## InGaSe3 in #36, atomically thin sheet, 2 layers
HSE06+D3(BJ) results
electron effective mass: 0.19 electron masses

## Rb2CdPb in #63
r2SCAN results
remark: doubtful: the gap is so narrow that the bands may be inverted
electron effective mass: 0.64 electron masses

## CaSb2F12 in #5, atomically thin sheet, 2 layers
LDA results
electron effective mass: 0.90 electron masses

## CdBr2 in #166, atomically thin sheet, 2 layers
r2SCAN+D3(BJ) results
electron effective mass: 0.33 electron masses

## Na7Ag5Sb4O16 in P2
r2SCAN results
electron effective mass: 0.47 electron masses

## AcCdPO in P4/nmm
r2SCAN results
electron effective mass: 0.29 electron masses

## CaZnTeO5 in C2/c
HISS+SOC results
electron effective mass: 0.40 electron masses

## MgCu2SiS4 in I-42m
LDA results
electron effective mass: 0.23 electron masses

## CsRbZn2P2 in #164
PBEsol results
electron effective mass: 0.36 electron masses

## K3NbO2SeS in #8
rMS-RPBEl results
remark: doubtful
electron effective mass: 1.71 electron masses

## CsHgBiF6 in #149
PBEsol results
remark: doubtful
electron effective mass: 6.13 electron masses

## CuI in #164, atomically thin sheet, 2 layers
v2-sregTM results
electron effective mass: 0.29 electron masses

## Ga2SnI6 in R3, sheet, 2 layers
HISS results
remark: doubtful
electron effective mass: 0.66 electron masses

## SrZnO2 in R-3m
vdW-DF-cx results
electron effective mass: 0.50 electron masses

## K3NaH4S4 in #1
TASK results
electron effective mass: 0.68 electron masses

## AgLiCdSiSe2S2 in #1
mBJ results
electron effective mass: 0.29 electron masses

## NaInSe2 in #166
PBEsol results
electron effective mass: 0.34 electron masses

## Sn3SiGe2N8 in Cm
rev-vdW-DF2 results
electron effective mass: 0.17 electron masses

## RbSeS2 in #1
optB88-vdW results
electron effective mass: 0.86 electron masses

## ReSeTe in #216
r2SCAN results
remark: doubtful: the gap is so narrow that the bands may be inverted
electron effective mass: 0.44 electron masses

## K3Na3As2PH3 in #146
PBEsol results
electron effective mass: 0.22 electron masses

## Mg4Zn3CdS8 in #1
PBEsol results
electron effective mass: 0.21 electron masses

## WMoS2Se2 in #12
r2SCAN+D3(BJ) results
remark: doubtful
electron effective mass: 0.70 electron masses

## AsP5 in #8, atomically thin sheet, 3 layers
r2SCAN+D3(BJ) results
electron effective mass: 0.19 electron masses

## CsRbTe3 in #36
PBEsol results
electron effective mass: 0.57 electron masses

## KLi2F3 in #139
vdW-DF2 results
electron effective mass: 0.62 electron masses

## Pb6Se2SBr6 in #12
r2SCAN+rVV10 results
electron effective mass: 0.30 electron masses

## Cd3HgMg2O6 in #1
PBEsol results
electron effective mass: 0.14 electron masses

## SrCa5S6 in #12
PBEsol results
remark: doubtful
electron effective mass: 0.40 electron masses

## MgZn2Se3 in #119
r2SCAN+D3(BJ) results
electron effective mass: 0.16 electron masses

## NaScAsPO7 in #1
PBEsol results
electron effective mass: 0.73 electron masses

## ordered W0.5Mo0.5S2 in #7
rev-vdW-DF2 results
remark: doubtful
electron effective mass: 0.64 electron masses